Compound	Symmetry	System	Functional	Remark	Result
AsTe$_{2}$	P-3m1, No. 164	-	PBEsol	-	resistivity times mean free path, ρλ (in the basal plane) 7.665 10⁻¹⁶ Ω m²; resistivity times mean free path, ρλ (along c) 6.344 10⁻¹⁶ Ω m²
CaScTeSe	R3m, No. 160	constrained to the CaYTeSe lattice	r2SCAN	-	resistivity times mean free path, ρλ (in the basal plane) 17.12 10⁻¹⁶ Ω m²; resistivity times mean free path, ρλ (along c) 35.76 10⁻¹⁶ Ω m²
HfZrN	P3m1	-	r2SCAN	-	resistivity times mean free path, ρλ (in the basal plane) 11.84 10⁻¹⁶ Ω m²; resistivity times mean free path, ρλ (along c) 10.57 10⁻¹⁶ Ω m²
LiO	P4$_{2}$/mmc, No. 131	constrained to the AgO lattice	r2SCAN	-	resistivity times mean free path, ρλ (in the basal plane) 13.13 10⁻¹⁶ Ω m²; resistivity times mean free path, ρλ (along c) 5.689 10⁻¹⁶ Ω m²
YSc2Au3	P4/mmm	-	PBEsol	-	resistivity times mean free path, ρλ (in the basal plane) 9.011 10⁻¹⁶ Ω m²; resistivity times mean free path, ρλ (along c) 19.43 10⁻¹⁶ Ω m²; Poisson's ratio (Hill average) 0.340; longitudinal speed of sound in a polycrystal 3.891 km/s; transverse speed of sound in a polycrystal 1.914 km/s; elastic Debye temperature 235.8 K
SrRu$_{2}$Ga$_{3}$	P6/mmm, No. 191	-	PBEsol	doubtful: two programs disagree under PBEsol	resistivity times mean free path, ρλ (in the basal plane) 26.07 10⁻¹⁶ Ω m²
TaNbZnNi	P4mm, No. 99	-	r2SCAN	-	resistivity times mean free path, ρλ (in the basal plane) 7.795 10⁻¹⁶ Ω m²; resistivity times mean free path, ρλ (along c) 12.70 10⁻¹⁶ Ω m²
NbRuPt$_{2}$	P4/mmm, No. 123	-	r2SCAN	-	resistivity times mean free path, ρλ (in the basal plane) 12.90 10⁻¹⁶ Ω m²; resistivity times mean free path, ρλ (along c) 7.685 10⁻¹⁶ Ω m²
ordered Sr$_{0.5}$Ca$_{0.5}$RhGe	P4mm, No. 99	-	PBEsol	-	resistivity times mean free path, ρλ (in the basal plane) 16.74 10⁻¹⁶ Ω m²; resistivity times mean free path, ρλ (along c) 15.25 10⁻¹⁶ Ω m²; Poisson's ratio (Hill average) 0.224; longitudinal speed of sound in a polycrystal 3.985 km/s; transverse speed of sound in a polycrystal 2.376 km/s; elastic Debye temperature 283.0 K
RhAl	P4/mmm, No. 123	-	LAK	-	resistivity times mean free path, ρλ (in the basal plane) 18.05 10⁻¹⁶ Ω m²; resistivity times mean free path, ρλ (along c) 18.31 10⁻¹⁶ Ω m²
BaMgAg$_{2}$	R-3m, No. 166	-	r2SCAN	-	resistivity times mean free path, ρλ (in the basal plane) 13.00 10⁻¹⁶ Ω m²; resistivity times mean free path, ρλ (along c) 25.70 10⁻¹⁶ Ω m²
Cu$_{3}$In	I4/mmm, No. 139	-	PBEsol	-	resistivity times mean free path, ρλ (in the basal plane) 7.366 10⁻¹⁶ Ω m²; resistivity times mean free path, ρλ (along c) 7.450 10⁻¹⁶ Ω m²
Ta4AlGe	I422	-	PBEsol	-	resistivity times mean free path, ρλ (in the basal plane) 21.33 10⁻¹⁶ Ω m²; resistivity times mean free path, ρλ (along c) 8.740 10⁻¹⁶ Ω m²; Poisson's ratio (Hill average) 0.267; longitudinal speed of sound in a polycrystal 5.075 km/s; transverse speed of sound in a polycrystal 2.863 km/s; elastic Debye temperature 371.7 K
AlAgCu$_{2}$	P4mm, No. 99	-	r2SCAN	-	resistivity times mean free path, ρλ (in the basal plane) 8.320 10⁻¹⁶ Ω m²; resistivity times mean free path, ρλ (along c) 8.931 10⁻¹⁶ Ω m²
MoCuAl$_{4}$	I4/mmm, No. 139	-	PBEsol	-	resistivity times mean free path, ρλ (in the basal plane) 28.27 10⁻¹⁶ Ω m²; resistivity times mean free path, ρλ (along c) 18.17 10⁻¹⁶ Ω m²; Poisson's ratio (Hill average) 0.235; longitudinal speed of sound in a polycrystal 6.965 km/s; transverse speed of sound in a polycrystal 4.101 km/s; elastic Debye temperature 522.7 K
Pd	R-3m	-	r2SCAN	-	resistivity times mean free path, ρλ (in the basal plane) 3.992 10⁻¹⁶ Ω m²; resistivity times mean free path, ρλ (along c) 8.054 10⁻¹⁶ Ω m²; energy relative to the fcc structure 21.26 meV/atom